Computed values

Crystal & Symmetry & System & Theory & Remark & Result \\
\hline
dissociation of adsorbed AlH(CH3)2 into adsorbed AlH(CH3) and CH3 on the Al-terminated Al3Ta(110) surface precovered with 17.2 aluminum atoms per nm² & - & slab area 1.4 × 10⁻¹⁴ cm² per cell & r2SCAN+rVV10//rev-vdW-DF2 & this method puts whole depositions too far uphill; the surface itself rearranges & energy of reaction with all species adsorbed separately 0.32 eV \\
solid Ga2(tmeda)(Me)6 & - & molecular crystal, space group P21/c, 2 formula units per primitive cell & r2SCAN-D4//rev-vdW-DF2 & the same calculation in rev-vdW-DF2 missed its lab check on differences between like compounds; melting and decomposition are ignored; this method overstates metal-organics' vapor pressures, on average over tenfold; a very soft mode may overstate the entropy and pressure & common logarithm of the equilibrium vapor pressure in Pa at 25 °C -1.1; common logarithm of the equilibrium vapor pressure in Pa at 50 °C 0.4 \\
alpha-quartz SiO2 & - & Al–vacancy defect pair (Al_Si–V_O), total spin moment of 0 μB in the +1 charge state and 1 μB in the 0 charge state, with a metastable structure in the 0 charge state & DD-r2SCAN & one charge is never the lowest (negative U); one vibration describes it poorly; such barriers missed their lab check, and real ones can be far lower & Marcus barrier for electron capture in charge state +1 0.14 eV \\
MoN (molybdenum nitride) & Pnma, No. 62 & Re diffusion by exchange with a vacancy, substituting for Mo, with an Mo vacancy partner, cell setting b < c < a & r2SCAN & - & net atomic charge of Re from Bader analysis, lowest-energy state 1.47 e; magnetic moment of the rhenium atom in the minimum-energy configuration 0 μ_B; defect relaxation volume in the ground state -6.2 Å³; shortest Re–N interatomic distance in the most stable configuration 2.05 angstrom; shortest Re–Mo interatomic distance in the most stable configuration 2.66 angstrom \\
reaction Rh(cod)(Cp)* → Rh(cyclo[CH2CH2CHCHCH2CHCHCH])(Cp)* + H* on Rh(211) precovered with 1.1 (Cp) per nm² & - & 1.78 nm² cell, cod: 1,5-cyclooctadiene & harmonic transition-state theory on RPBE//rev-vdW-DF2 & may be too fast, as any rise to the separated fragments isn't counted & log₁₀ of the reaction probability per gas-surface collision at 300 °C, without blocking by the layer -21.6 \\
3C-SiC & F-43m, No. 216 & Na-for-C substitution (Na_C), charge state +2, 1 unpaired electron, off-center Na, free-carrier scattering neglected, defect concentration 1×10²⁰ cm⁻³, T = 300 K, RTA & HSE06 (partly with r2SCAN force constants) + T-matrix and Boltzmann transport & the same calculation in r2SCAN missed its lab check on dopants that give free carriers; the defect's scattering is probably a little low; leaves out scattering by the defect's spin or reorientation; from a small supercell, whose images affect the defect strongly; rough, as an atom is too loosely held to be harmonic & frequency below which phonons contribute 50% of κL 2.2 THz; phonon mean free path at 50% cumulative thermal conductivity 1100 nm \\
gaseous Cu(acac)(C2Me2) & - & name: (acetylacetonato)(2-butyne)copper & PBE0-D3(BJ)//ωB97X-D3(BJ) & not checked against measurements; the double hybrid and the other functionals disagree & ionization energy (adiabatic) 7.06 eV \\
hydroxylated α-Al2O3(0001) (15.3 bridging OH nm⁻²) & - & reaction O-H* + Ga(NMe2)3 → O-Ga(NMe2)2* + HNMe2 (first ligand exchange), simulation box cross-sectional area: 1.37 nm2 & HSE06-D3(BJ)//r2SCAN+rVV10 & not checked against measurements & reactant adsorption energy (negative if bound) -1.78 eV; overall reaction energy at the most favourable site found (isolated reactants → isolated products) -1.54 eV \\
hafnon (HfSiO4) & - & La–vacancy defect pair (La_Hf–V_O), charge 0, spin 1/2, about Cs symmetry, nucleus: O with 1 Si at 1.64 Å and 2 Hf at 2.11 to 2.32 Å, 3.29 Å from the atom with the most spin, mean of 2 alike & r2SCAN on HSE06 geometries & this charge is never the stable one & Voronoi atomic spin population ρ 0.021 electrons \\
Pca2_1 HfO2:(La,Y) with 3.12% La and 3.12% Y on the cation sublattice and 1.56% charge-compensating V_O on the O sublattice & - & fully relaxed, single Hf30LaYO63 SQS & r2SCAN+rVV10 & not checked against measurements & mean electronic dielectric constant 4.70 \\
intermediate of H3PO4-mediated Si-N bond scission in Si(NH2)3-NH2 (silicon nitride cluster model) in aqueous solution & - & 2 further explicit waters, etchant at 1 mol/L, associative path; at this point: adduct & B3LYP-D4/C-PCM & - & distance between the central Si and the leaving N 1.972 angstrom; silicon–oxygen distance in the new bond 1.684 angstrom; new bond–leaving group bond angle 87 ° \\
polar Pca2₁ phase of HfO2 with 6.25 cat.% Ba and 6.25 cat.% W & - & stress-free, one Hf28Ba2W2O64 SQS, most favourable unconstrained ferroelectric reversal path identified in a cell of 32 f.u. & r2SCAN+rVV10 & the saddle is unconfirmed & VTS per cation 34.68 Å³; calculated VBM–CBM gap (at the transition state) 2.81 eV \\
BaZrO3 perovskite with combined Bi_Ba and K_Ba substitution (1 and 1 per 8 f.u.) & - & lowest-energy configuration found, zero stress, space group Pm, pseudocubic axes with a ≤ b ≤ c & PBEsol & not checked against measurements; the cell is polar, so this may be a frozen ferroelectric's response; includes local shifts around the defects & polarization estimated from nominal ionic charges 16.3 μC/cm² \\
Ca/Zr co-substituted wurtzite GaN with cation-site fractions of 8.33% Ca and 8.33% Zr & - & uniform switching path through layered-hexagonal, (0001) film, ε_biax = -2%, one quasirandom Ga40Ca4Zr4N48 cell & HSE06 on r2SCAN+rVV10 geometries & - & calculated VBM–CBM gap (at the transition state) 2.74 eV \\
Si(SiH3)3–Cl + HF reaction in water (Si–Cl cleavage, cluster model of Si following a halogen etch) & - & 6 extra explicit H2O, [etchant] = 1 M, associative pathway & ωB97M-V/SMD//B3LYP-D4 & this method missed its lab check; rough, as its top isn't a saddle & gas-phase electronic contribution to ΔG‡ at 25 °C -23.9 kJ/mol; implicit-solvent correction to the activation free energy at 25 °C 1.1 kJ/mol; zero-point correction to the Gibbs free energy barrier at 25 °C 3.2 kJ/mol; thermal contribution to the activation enthalpy (excluding zero-point energy) at 25 °C 1.8 kJ/mol; entropy term (-TΔS) of the free energy barrier at 25 °C 48.6 kJ/mol \\
GaAs (gallium arsenide) & F-43m, No. 216 & V_Ga at the Ga core of the Lomer edge dislocation, Burgers vector 1/2⟨110⟩, line along ⟨110⟩, glide plane (001), core structure: 5/7 ring, one defect per 16.0 Å of line & r2SCAN & the crystal between the cell's cores is strongly sheared; a neighbour fills the vacancy at the core or in the bulk & distance from the dislocation core center to the most stable site, q = +3 3.5 angstrom \\
Nb4N3 & I4/mmm & interstitial Na & r2SCAN & not checked against measurements & dissolution energy of Na, referenced to bulk Na 7.51 eV \\
amorphous Ta2O5 with 4.7 OH groups/nm² & - & O atom (in C6H19N3OTa; bonded to H and Ta; accepting an H bond from O, donating an H bond to O) of the adsorbed product of the step O-Ta(NMe2)4* + H2O → O-Ta(NMe2)3(OH)* + HNMe2 (earlier: Ta(NMe2)5 binds at O-H and loses NMe2 as HNMe2), coverage = 0.79/nm2 & r2SCAN ΔSCF on r2SCAN+rVV10 geometries & not checked against measurements; one small patch, and a learned potential made the glass; the surface is metastable, as it has a lower form; the product may have lower forms & O 1s core-level shift with respect to O bound to 2 H atoms in gaseous H2O -3.92 eV; ΔBE_initial(O 1s) vs. O bonded to 2 H in H2O(g) -0.48 eV; screening term in ΔEB(O 1s) relative to O bound to 2 H in H2O(g) -3.44 eV \\
near-interface C interstitial in nitrided SiO2/4H-SiC on the polar faces & - & 0.6 Å into the amorphous SiO2 from interface 2, the C face, (000-1), of 4H-SiC against nitrided SiO2, bonded to 1 C + 3 Si at charge +2, bonded to 1 C + 2 Si at charge -4 & r2SCAN & one site in one model; includes a wider rearrangement of the stack; its rebonding leaves an atom further out short of a bond; the defect moves or rebonds away from this site; the same calculation in HSE06 missed its lab check & effective correlation energy U_eff at charge state -1 0.33 eV \\
O-vacancy defect close to the Al2O3 (amorphous)/SnO(001) heterointerface & - & 2.8 Å into the SnO from interface 2, at a site bonded to 4 Sn, Fermi level at the VBM of SnO, against O2 molecules & HISS & one site in one model; not converged with the cell's size; not checked against measurements & formation energy (q = +2) 4.43 eV \\
Al(C2H5)Cl adsorbed on Al-terminated Ni2Al3(10-11) & - & - & optB88-vdW//rev-vdW-DF2 & the same calculation in rev-vdW-DF2 missed its lab check & formation energy referenced to solid Al and gas-phase CH4, HCl and H2 -1.15 eV \\
polar Pca2₁ phase of HfO2 with 6.25 cat.% La and 6.25 cat.% Ta & - & in-plane cell vectors of the polar phase's (001) plane scaled by 0% biaxial strain, own orientation of lowest energy, one special quasi-random Hf28La2Ta2O64 cell & r2SCAN+rVV10 & - & mean Bader net atomic charge on lanthanum 2.15 e; mean Bader net atomic charge on hafnium 2.73 e; mean Bader net atomic charge on tantalum 3.03 e; mean Bader net atomic charge on oxygen -1.36 e \\
initially bare AlN(10-10), after replacing 4.3 N per nm² by 3 F each & - & periodic surface cell, 0.93 nm² in area & HSE06//r2SCAN+rVV10 & a rebuilt layer, which a real surface needn't reach & vacuum-referenced CBM projected on the upper half of the slab -3.40 eV \\
Ti at the coincidence interface of Ir(111) with Si-terminated 3C-SiC(111) & - & substituting on the most open Ir site, one solute atom per 0.77 nm², matched at 4:3 surface cells, rotated by 30°, SiC strained by 1.9% and 1.9% & r2SCAN & not checked against measurements; an idealized interface, with no sites tried inside the SiC & energy of the segregated solute minus that of the solute on a substitutional site in bulk Ir -0.19 eV \\
β-Si3N4(0001) with 6.0 NH2 and 6.0 NH per nm² & - & N atom (in Cl3H5HfN3Ti; bonded to H, Ti and Hf) of the adsorbed product of the step Hf-N-H* + TiCl4 → Hf-N-TiCl3* + HCl (earlier: HfCl4 binds at N-H and loses Cl as HCl, then NH3 replaces the grafted group's Cl with NH2, releasing HCl (three times)), coverage 0.67 per nm² & r2SCAN+rVV10 & the product may have lower forms & N-H bond distance 1.02 angstrom; N-Ti bond distance 1.86 angstrom; N-Hf bond distance 2.11 angstrom; z coordinate relative to the highest non-hydrogen atom of the slab without adsorbate 2.1 angstrom \\
amorphous 5:1:3 indium-gallium-zinc oxide & - & In atom (bonded to 6 O; 3.72 Å from the defect) at an O vacancy (charge +2; the missing O was bonded to 3 In and 1 Zn; nearest metals Zn at 2.1 Å, In at 2.5 Å, In at 2.6 Å, In at 2.8 Å and Zn at 3.1 Å) & HSE06 on r2SCAN geometries & such values missed their lab check, which had only other elements; a learned potential made the glass; includes a lasting rearrangement of the glass & quadrupole coupling constant C_Q of ¹¹⁵In -255 MHz \\
OH-terminated anatase TiO2(001) (4.7 terminal OH nm⁻²) & - & surface Ti atom (bonded to 5 O, and to O of the adsorbate; 1.6 Å below the adsorbate-free surface's top heavy atom) beside intact adsorbed H2O2, coverage = 0.78/nm2 & r2SCAN ΔSCF on r2SCAN+rVV10 geometries & the real surface's full reconstruction is left out; less sure for a transition metal in a compound & Ti 2p3/2 core-level shift with respect to the substrate line -0.02 eV; Ti 2p3/2 initial-state shift vs. the substrate line -0.21 eV; ΔBE_final(Ti 2p3/2) vs. substrate peak 0.19 eV \\
added Zn atom in a-Zr2Al2O7 & - & q = +2, cell-to-cell mean & DD-PBE0 on r2SCAN geometries & not checked against measurements; a learned potential made the glass; a lower path may be missing & migration barrier over 10 Å from the lowest-energy site 2.38 eV \\
single free-standing layer of hexagonal BN & - & one impact of a neutral 15 eV Ar atom, at normal incidence, aimed 0.1 Å from the highest B, flight line 0.10 Å from B and 1.38 Å from N, both in the top level, 0 K slab, depth below the top host atom, with heights above it negative & r2SCAN molecular dynamics & one trajectory, not a mean & instantaneous separation r between the projectile and its nearest neighbour at 1.3 fs 3.49 angstrom; instantaneous separation r between the projectile and its nearest neighbour at 8.9 fs 2.84 angstrom; instantaneous separation r between the projectile and its nearest neighbour at 16.6 fs 2.22 angstrom; instantaneous separation r between the projectile and its nearest neighbour at 26.2 fs 1.62 angstrom; instantaneous separation r between the projectile and its nearest neighbour at 29.8 fs 1.54 angstrom; instantaneous separation r between the projectile and its nearest neighbour at 61.9 fs 2.97 angstrom \\
reaction Ir(Cp)* → Ir(cyclo[CCHCHCHCH])* + H* on Ir(111) & - & - & harmonic transition-state theory on RPBE//rev-vdW-DF2 & an adsorbate's ring lies on the surface, and has nearly left its metal & log10(k_rev/s⁻¹) at 300 °C, per site at unit coverages 10.4 \\
tetragonal TiSrO3 & I4/mcm, No. 140 & F–Mg defect pair (F_O–Mg_Ti), charge 0, spin 1/2, on the O site with 4 Sr and 2 Ti at a mean 2.49 Å, about C1 symmetry, nucleus: O with 1 Ti at 2.02 Å, 1 Mg at 2.04 Å and 3 Sr at 2.72 to 2.83 Å, with the most spin & HSE06 & this charge is never the stable one; some of the distortion may be the host's own & ¹⁷O Fermi contact term -38.6 MHz; anisotropic ¹⁷O hyperfine coupling constant b (A∥ = a + 2b) -110 MHz; eQV_zz/h at the ¹⁷O nucleus -13.6 MHz; EFG asymmetry parameter η 0.11; Voronoi atomic spin population ρ 0.740 electrons; Ns↑ − Ns↓ in the atom's PAW sphere 0.010 electrons \\
reaction Hf(CH3O)(MeCp)2(CH3)* + H* → Hf(CH3O)(MeCp)(CH3)* + MeCpH* on Si-terminated HfSi(210) (axes b < c < a) & - & MeCpH: 1-methylcyclopentadiene & harmonic transition-state theory on optB88-vdW//rev-vdW-DF2 & the same calculation in rev-vdW-DF2 missed its lab check on barriers; the path may rise further; only an estimate, as no saddle converged & log10 of the forward rate coefficient in s⁻¹ per surface site at 200 °C, for unit coverages of the reactants -2.7; log10 of the forward rate coefficient in s⁻¹ per surface site at 300 °C, for unit coverages of the reactants 0.2; log10 of the forward rate coefficient in s⁻¹ per surface site at 400 °C, for unit coverages of the reactants 2.2; log10(k_rev/s⁻¹) at 300 °C, per site at unit coverages -4.4 \\